{"formula": "TaSiC2", "sg": "No. 8", "xc": "r²SCAN", "lattice constant a [Å]": 11.04, "lattice constant b [Å]": 3.251, "lattice constant c [Å]": 6.149}
{"formula": "Ga6AlP3As4", "sg": "Cm", "case": "Cd substituting for Ga (site 3 of 6), 1 in 18", "xc": "r²SCAN", "lattice constant a [Å]": 6.843, "lattice constant b [Å]": 3.952, "lattice constant c [Å]": 22.74, "mean distance from the doped site to its 4 nearest neighbours [Å]": 2.571, "change in volume per atom [%]": 0.918}
{"formula": "MAX-phase GaMo2C", "case": "Br dopant on a C site (BrC), 1 in 8", "xc": "r²SCAN", "lattice constant a [Å]": 3.106, "lattice constant c [Å]": 13.24, "mean distance from the doped site to its 6 nearest neighbours [Å]": 2.563, "change in volume per atom [%]": 4.431}
{"formula": "hexagonal In2ZnS4", "sg": "No. 186", "xc": "rev-vdW-DF2", "lattice constant a [Å]": 3.897, "lattice constant c [Å]": 24.62, "measured": "a = 3.85, c = 24.68 Å (polytype IIb, 300 K)"}
{"formula": "PuSb2", "sg": "No. 64", "xc": "PBEsol", "lattice constant a [Å]": 6.113, "lattice constant b [Å]": 6.087, "lattice constant c [Å]": 16.77, "density [g/cm³]": 10.38, "mean distance to the nearest neighbour [Å]": 3.024, "shortest distance between two atoms [Å]": 2.932}
{"formula": "GdSn3", "sg": "P4/mmm", "case": "Sr substituting for Gd, 1 in 8", "xc": "PBEsol", "lattice constant a [Å]": 4.661, "lattice constant c [Å]": 4.666, "mean distance from the doped site to its 12 nearest neighbours [Å]": 3.333, "change in volume per atom [%]": 1.009}
{"formula": "La2IrAg", "sg": "R-3m", "xc": "r²SCAN", "lattice constant a [Å]": 4.250, "lattice constant c [Å]": 22.21, "density [g/cm³]": 8.285, "mean distance to the nearest neighbour [Å]": 2.989, "shortest distance between two atoms [Å]": 2.893}
{"formula": "SrAlSi2", "sg": "P-3m1", "xc": "r²SCAN", "lattice constant a [Å]": 4.117, "lattice constant c [Å]": 12.48}
{"formula": "Ba4IrO6", "sg": "R-3c", "xc": "r²SCAN", "lattice constant a [Å]": 10.25, "lattice constant c [Å]": 12.62}
{"formula": "BaSrSi", "sg": "Pnma", "xc": "r²SCAN", "lattice constant a [Å]": 8.596, "lattice constant b [Å]": 5.252, "lattice constant c [Å]": 9.611, "density [g/cm³]": 3.873, "mean distance to the nearest neighbour [Å]": 3.284, "mean distance from Sr to its 4 nearest neighbours [Å]": 3.244}
{"formula": "Y2IrAl3", "sg": "P63/mmc", "case": "La substituting for Y, 1 in 12", "xc": "r²SCAN", "lattice constant a [Å]": 5.532, "lattice constant c [Å]": 8.705, "mean distance from the doped site to its 16 nearest neighbours [Å]": 3.276, "change in volume per atom [%]": 0.822}
{"formula": "CuAu5", "case": "film with its surfaces parallel to the (010) planes, about 8 Å thick ({11-20} on the underlying hexagonal axes)", "xc": "PBEsol", "lattice constant a [Å]": 4.671, "lattice constant b [Å]": 14.40, "mean distance to the nearest neighbour [Å]": 2.649, "height between the outermost atoms [Å]": 7.201}